Calculated properties

Q: What does RPBE give for Hf (hcp) bicrystal with a (202̄5) symmetric tilt boundary, rotation axis [12̄10] (remark: not checked against measurements; a lower structure may exist)?
A: The ideal work of separation is 2.94 J m-2.

Task: estimate the RPBE result for the CsCl-type IrAl(110) / 15.8 O atoms per nm² / CsCl-type IrAl(110) junction (listed from the bottom up, close-packed rows parallel) (remark: the same calculation in r2SCAN missed its lab check; an idealized interface; the parted faces rebuild; a lower structure may exist).
Answer: work of separation W_sep at the weakest plane 1.11 J m-2